Calculated properties

Crystal  System  Functional  Remark  Result
germanium monovacancy near the interface of GeO2 with the (001) face of germanium  at a depth of 0.1 Å in amorphous GeO2 from interface 2, with 1 Ge and 3 O nearest neighbors  HSE06  one site in one model; one charge is only metastable; includes a wider rearrangement of the stack; the carrier is trapped on other atoms nearby; not converged with the cell's size; this method missed its lab check  thermodynamic transition level ε(+2/+1) relative to the Ge valence band maximum -0.22 eV; separation of the Ge conduction-band bottom from the +2/+1 charge-state transition level, E_CBM − ε 0.89 eV; thermodynamic charge-state transition energy (+2/+1) measured from the valence band top of amorphous GeO2 2.95 eV; separation between the amorphous GeO2 conduction-band edge and the +2/+1 trap level, E_C − E_t 2.24 eV; thermodynamic transition level ε(+1/0) relative to the Ge valence band maximum -0.86 eV; separation of the Ge conduction-band bottom from the +1/0 charge-state transition level, E_CBM − ε 1.52 eV
interstitial oxygen near the interface between HfO2 and Ge(001)  5.9 Å into the amorphous HfO2 from interface 1, the upper (001) face of Ge against HfO2, bonded to 3 Hf + 1 O at charge 0, bonded to 3 Hf at charge -2  r²SCAN  one site in one model; one charge is only metastable; includes a wider rearrangement of the stack; the defect moves or rebonds away from this site; its depth differs with its charge; the same calculation in HSE06 missed its lab check  thermodynamic transition level ε(0/-2) relative to the Ge valence band maximum -0.38 eV; thermodynamic transition level ε(-1/-2) relative to the Ge valence band maximum -1.01 eV
germanium monovacancy near the interface of SiO2 with the (001) face of germanium  3.4 Å on the Ge side of interface 1, site bonded to 4 Ge atoms  HISS  one site in one model; not converged with the cell's size; the same calculation in HSE06 missed its lab check  thermodynamic transition level ε(-1/-2) relative to the Ge valence band maximum 0.38 eV
a Ge vacancy near the interface of Al2O3 on Ge(001)  4.7 Å into the Ge from interface 1, the upper (001) face of Ge against Al2O3, at a site bonded to 4 Ge  HSE06  one site in one model; one charge is only metastable; not converged with the cell's size; this method missed its lab check  thermodynamic transition level ε(+1/0) relative to the Ge valence band maximum -0.36 eV; separation of the Ge conduction-band bottom from the +1/0 charge-state transition level, E_CBM − ε 1.02 eV; thermodynamic charge-state transition energy (+1/0) measured from the valence band top of amorphous Al2O3 1.92 eV; separation between the amorphous Al2O3 conduction-band edge and the +1/0 trap level, E_C − E_t 3.51 eV; thermodynamic transition level ε(0/-2) relative to the Ge valence band maximum -0.03 eV; separation of the Ge conduction-band bottom from the 0/-2 charge-state transition level, E_CBM − ε 0.70 eV